r²SCAN run on CaMgTe2 (R-3m, no. 166) finished: directional harmonic mean hole mass ⟨1/m_h*⟩⁻¹ = 0.368 m0
GGA-PBEsol run on Na3Ca3AsSb2 (P-62m) finished: calculated energy gap = 1.14 eV
GGA-PBEsol run on Rb2LiRhF6 (Fm-3m, no. 225) (remark: without LO-TO splitting) finished: highest optical phonon frequency at Γ = 520 cm^-1
r²SCAN run on Na2TlTaSe4 (I-42m) finished: heat of formation = -1.01 eV per atom
r²SCAN run on A15 V3Ga (Pm-3n), +1.5% biaxial strain in the (001) plane finished: cell volume per atom = 13.6 A^3/atom
optPBE-vdW run on SrCu2Te2 (Fmmm, no. 69) finished: calculated energy gap = 0.48 eV
GFN1-xTB (tight binding) run on ordered Ge0.75Si0.25 (Pmma, no. 51), +3% biaxial strain in the (010) plane (remark: without LO-TO splitting) finished: highest optical phonon frequency at Γ = 304 cm^-1
r2SCAN+D3(BJ) run on ordered Zr0.5Ti0.5Te2 (P2/m, no. 10), -2% uniaxial strain along [001] finished: strain energy E_s = 2.843 meV per atom, uniaxial tensile stress (negative in compression) = -1.593 GPa
r²SCAN run on BeZn2Se3 (P3m1, no. 156) finished: theoretical density = 4.988 g/cm³, mean nearest-neighbour (NN) spacing = 2.341 Å, cell parameter a = 3.891 Å, cell parameter along the c axis = 9.564 Å, average Be-site bond length (4 nearest neighbors) = 2.314 Å
mTASK run on Sc2AlN3 (Immm, no. 71), at 2.5 GPa finished: calculated direct band gap = 2.662 eV
HSE run on Ag2CdSiS2Se2 (Fmm2, no. 42) finished: cell parameter a = 7.959 Å, b lattice parameter = 8.170 Å, cell parameter along the c axis = 11.88 Å, theoretical density = 4.972 g/cm³, mean nearest-neighbour (NN) spacing = 2.337 Å
LDA run on Ti2W3 (R-3m, no. 166) finished: cell volume per atom = 15.3 A^3/atom
r²SCAN run on VRu2Si (Fm-3m, no. 225), at 2.5 GPa (remark: not the ground state; without LO-TO splitting) finished: highest optical phonon frequency at Γ = 306 cm^-1
HSEsol+SOC run on Ca3Zr2TiN6 (C2/m, no. 12) finished: calculated direct band gap = 1.925 eV, directional harmonic mean hole mass ⟨1/m_h*⟩⁻¹ = 0.379 m0
r²SCAN run on skutterudite IrSb3, -2.4% biaxial strain in the (111) plane, other dimensions held finished: strain energy E_s = 24.98 meV per atom, mean in-plane stress (negative in compression) = -6.968 GPa
GGA-PBEsol run on Gd3InO (P-4m2, no. 115) (remark: doubtful) finished: average DOS within approximately ±0.4 eV of the Fermi level = 1.347 states/eV per atom